DFT results

Calculations on HfNbCGe [P-3m1] (-2.4% biaxial strain in the (11-20) plane) with DFT (r2SCAN) yield a strain component in the direction normal to (11-20) of 2.250 %. Calculations on the magnesium hafnium nitride MgHfN2 [#156] (-1.5% biaxial strain in the (11-20) plane) with hybrid DFT (HSE06) yield a strain component in the direction normal to (11-20) of 0.885 %. With DFT (PBEsol), we obtain for intermetallic Pd2Co3Ni2 [#160] (-2% biaxial strain in the (11-20) plane) a strain component in the direction normal to (11-20) of 1.714 %. With DFT (r2SCAN), we obtain for Hf3Zr3GeSi2 [P-62m] (+1.5% biaxial strain in the (11-20) plane) a strain component in the direction normal to (11-20) of -1.111 %. Calculations on InAlWO6 [P-31c] (-2.4% biaxial strain in the (11-20) plane) with DFT (r2SCAN) yield a strain component in the direction normal to (11-20) of 1.846 %. Calculations on the nickel chromium tin oxide NiCr2SnO6 [#146] (-1.5% biaxial strain in the (11-20) plane) with DFT (r2SCAN) yield a strain component in the direction normal to (11-20) of 1.301 %. Calculations on the zirconium oxide Zr27O49 [#156] (+1.6% biaxial strain in the (11-20) plane) with DFT (r2SCAN) yield a strain component in the direction normal to (11-20) of -1.510 %. Calculations on the rubidium titanium bromide RbTiBr3 [#194] (-1.6% biaxial strain in the (11-20) plane) with DFT (PBEsol) yield a strain component in the direction normal to (11-20) of 1.367 %. Calculations on intermetallic LaGa2 [#191] (-2.4% biaxial strain in the (11-20) plane) with DFT (PBEsol) yield a strain component in the direction normal to (11-20) of 1.244 %. Calculations on Ni2SnSb [P-6m2] (+0.75% biaxial strain in the (11-20) plane) with DFT (r2SCAN) yield a strain component in the direction normal to (11-20) of -0.762 %. Calculations on GeN2Ti3 [#194] (-0.75% biaxial strain in the (11-20) plane) with DFT (r2SCAN) yield a strain component in the direction normal to (11-20) of 0.557 %. Calculations on Ir2Ni [P-3m1] (-0.75% biaxial strain in the (11-20) plane) with DFT (r2SCAN) yield a strain component in the direction normal to (11-20) of 0.488 %. Calculations on PtS2Se2Ti [#164] (-0.75% biaxial strain in the (11-20) plane) with r²SCAN+rVV10 yield a strain component in the direction normal to (11-20) of 0.310 %. With hybrid DFT (HSE06), we obtain for C8Si5Ti3 [#156] (-2% biaxial strain in the (11-20) plane) a strain component in the direction normal to (11-20) of 1.268 %. With DFT (r2SCAN), we obtain for Ga4Al4Sb5As3 [P3m1] (-1.5% biaxial strain in the (11-20) plane) a strain component in the direction normal to (11-20) of 0.976 %. With DFT (r2SCAN), we obtain for IrCu11 [P-62m] (+1.5% biaxial strain in the (11-20) plane) a strain component in the direction normal to (11-20) of -1.578 %. With DFT (r2SCAN), we obtain for the magnesium cobalt nickel oxide MgCoNi3O8 [#166] (-1.5% biaxial strain in the (11-20) plane) a strain component in the direction normal to (11-20) of 0.754 %. With DFT (r2SCAN), we obtain for intermetallic NbAu2 [#191] (-4.5% biaxial strain in the (11-20) plane) a strain component in the direction normal to (11-20) of 3.573 %. With DFT (r2SCAN), we obtain for Hf3Zr3PtSb2 [P-62m] (-1% biaxial strain in the (11-20) plane) a strain component in the direction normal to (11-20) of 0.805 %. Calculations on Ga4AlInN6 [R3] (-1% biaxial strain in the (11-20) plane) with hybrid DFT (HSE06) yield a strain component in the direction normal to (11-20) of 0.661 %. Calculations on rhombohedral BiFeO3 (-2% biaxial strain in the (11-20) plane) with hybrid DFT (HSE06) yield a strain component in the direction normal to (11-20) of 1.399 %. With DFT (r2SCAN), we obtain for La3TiAl2O9 [P-3m1] (-3% biaxial strain in the (11-20) plane) a strain component in the direction normal to (11-20) of 2.562 %. With DFT (r2SCAN), we obtain for BGa2In3Sb6 [#156] (+2% biaxial strain in the (11-20) plane) a strain component in the direction normal to (11-20) of -1.353 %. With DFT (PBEsol), we obtain for Al4AsBi5Ga2 [#156] (-1% biaxial strain in the (11-20) plane) a strain component in the direction normal to (11-20) of 0.793 %. With DFT (r2SCAN), we obtain for Ta2W9Mo [P-3m1] (+0.8% biaxial strain in the (11-20) plane) a strain component in the direction normal to (11-20) of -0.689 %.